First-principles data

| Compound | Symmetry | Theory | Remark | Result |
|---|---|---|---|---|
| TlBr2F | C2/m | r2SCAN+rVV10 | elastically unstable | stiffness matrix element C44 0.5 GPa; stiffness matrix element C55 6.5 GPa; stiffness matrix element C66 3.1 GPa; stiffness matrix element C15 0.8 GPa; stiffness matrix element C25 -1.9 GPa; stiffness matrix element C35 0.2 GPa |
| AuSbO3 | #12 | DFT-r2SCAN | - | stiffness matrix element C11 137 GPa; stiffness matrix element C12 67.0 GPa; stiffness matrix element C13 30.5 GPa; stiffness matrix element C22 133 GPa; stiffness matrix element C23 12.6 GPa; stiffness matrix element C33 242 GPa |
| Mo4Ta3Ti2 | #164 | DFT-r2SCAN | - | stiffness matrix element C11 272 GPa; stiffness matrix element C12 169 GPa; stiffness matrix element C13 153 GPa; stiffness matrix element C33 320 GPa; stiffness matrix element C44 61.0 GPa; stiffness matrix element C14 -22.0 GPa |
| InPt7 | #225 | DFT-r2SCAN | - | stiffness matrix element C11 302 GPa; stiffness matrix element C12 215 GPa; stiffness matrix element C44 65.1 GPa |